DFT results

r²SCAN predicts that Rb2LuScS4 (P-3m1) (remark: without LO-TO splitting) has a top optical phonon of 344 cm⁻¹.
PBEsol predicts that CdHg3Te4 (I-42m) (+4.5% shear strain between [001] and [110]) (remark: without LO-TO splitting) has a top optical phonon of 150 cm⁻¹.
r²SCAN gives CaTlO$_6$Cl (P312) (remark: without LO-TO splitting) a top optical phonon of 670 cm⁻¹.
PET-OMAD-S (machine-learned potential) predicts that CsCl-type CoGa (+2% [001] uniaxial strain, lateral dimensions fixed) (remark: without LO-TO splitting) has a top optical phonon of 230 cm⁻¹.